formula & system & theory & remark & isotropic ⁶⁷Zn hyperfine coupling [MHz] & principal ⁶⁷Zn hyperfine value (smallest in size) [MHz] & principal ⁶⁷Zn hyperfine value (middle in size) [MHz] & principal ⁶⁷Zn hyperfine value (largest in size) [MHz] \\
\hline
In-Ga-Zn oxide (amorphous, 4:2:3 metal atomic ratio) & Zn atom (neighbours O at 1.96, 1.97, 1.97 and 1.98 Å; nearest metal Ga at 3.04 Å; 4.7 Å from the defect) at an O vacancy holding one H (charge 0; as H on metal; the missing O was bonded to 2 In and 2 Zn; nearest metals In at 1.9 Å, Zn at 2.2 Å, In at 2.3 Å, Zn at 2.3 Å and In at 3.3 Å) & HSE06 on r2SCAN geometries & not checked against measurements; a learned potential made the glass; the isotropic part lacks core polarization; this form is never the stable one in HSE06 & 10.1 & 9.3 & 9.8 & 11.3 \\
low-density a-InGaZnO₄ (ρ = 5.53 g/cm³) & Zn atom (neighbours O at 1.85, 1.90 and 1.93 Å; nearest metal Ga at 3.01 Å; 2.41 Å from the defect) at an O vacancy with one H 2.4 Å away (charge 0; as H on metal; the missing O was bonded to 2 In and 1 Zn; the metals nearest to the vacant site are In at 1.9 Å, In at 2.3 Å, Zn at 2.4 Å, In at 3.2 Å and Zn at 3.3 Å) & LAK on r2SCAN geometries & not checked against measurements; a learned potential made the glass; the isotropic part lacks core polarization; this form is never the stable one in HSE06 & -1.8 & 0.9 & -2.6 & -3.6 \\
amorphous ternary oxide containing gallium and zinc in a mole ratio of 1 to 1 & Zn atom (neighbours O at 1.90, 1.99, 2.01 and 2.07 Å; nearest metal Zn at 2.81 Å; 4.48 Å from the defect) at an O vacancy holding one H (charge 0; as H on metal; the missing O was bonded to 2 Ga and 1 Zn; nearest metals Ga at 1.8 Å, Ga at 1.8 Å, Ga at 3.5 Å, Zn at 3.6 Å and Zn at 3.6 Å) & LAK on r2SCAN geometries & not checked against measurements; a learned potential made the glass; the isotropic part lacks core polarization; this form is never the stable one in HSE06 & 13.1 & 12.3 & 12.7 & 14.3 \\
amorphous ternary oxide containing indium and zinc in a mole ratio of 1 to 5 & Zn atom (neighbours O at 1.93, 2.02 and 2.02 Å; H at 1.67 Å; nearest metal Zn at 2.70 Å; 1.67 Å from the defect) at an O vacancy holding one H (charge 0; as H on metal; the missing O was bonded to 2 In and 1 Zn; nearest metals Zn at 2.0 Å, In at 2.1 Å, In at 2.6 Å, Zn at 2.8 Å and Zn at 3.0 Å) & r2SCAN meta-GGA & not checked against measurements; a learned potential made the glass; it may ionize in a larger cell; the isotropic part lacks core polarization; this form is never the stable one in HSE06 & 93.0 & 88.0 & 89.0 & 102 \\
amorphous ternary oxide containing gallium and zinc in a mole ratio of 2 to 1 & Zn atom (neighbours O at 1.89, 1.93 and 1.96 Å; nearest metal Zn at 2.90 Å; 2.07 Å from the defect) at an O vacancy (charge +1; the missing O was bonded to 2 Ga and 1 Zn; nearest metals Ga at 1.7 Å, Ga at 1.7 Å, Zn at 2.1 Å, Zn at 3.6 Å and Zn at 3.8 Å) & HSE06 on r2SCAN geometries & not checked against measurements; a learned potential made the glass; the isotropic part lacks core polarization; this form is never the stable one in HSE06 & -2.0 & 3.9 & -4.2 & -5.9 \\
In-Ga-Zn oxide (amorphous, 1:1:2 metal atomic ratio) & Zn atom (neighbours O at 1.91, 2.01 and 2.06 Å; H at 1.63 Å; nearest metal Zn at 2.78 Å; 1.63 Å from the defect) at an O vacancy holding one H (charge 0; as H on metal; the missing O was bonded to 1 In and 2 Zn; nearest metals Zn at 1.7 Å, Zn at 2.0 Å, In at 2.3 Å, Zn at 3.0 Å and Zn at 3.1 Å) & LAK on r2SCAN geometries & not checked against measurements; a learned potential made the glass; the isotropic part lacks core polarization; this form is never the stable one in HSE06 & 15.6 & 14.5 & 14.6 & 17.6 \\
In-Ga-Zn oxide (amorphous, 1:3:6 metal atomic ratio) & Zn atom (neighbours O at 1.91, 1.93, 2.07 and 2.11 Å; nearest metal Zn at 2.88 Å; 6.22 Å from the defect) at an O vacancy holding one H (charge 0; as H on metal; the missing O was bonded to 1 In, 1 Ga and 2 Zn; nearest metals Ga at 1.9 Å, Zn at 2.0 Å, Zn at 2.3 Å, In at 2.8 Å and Ga at 3.6 Å) & LAK on r2SCAN geometries & not checked against measurements; a learned potential made the glass; it may ionize in a larger cell; the isotropic part lacks core polarization; this form is never the stable one in HSE06 & 27.6 & 25.6 & 26.3 & 30.9 \\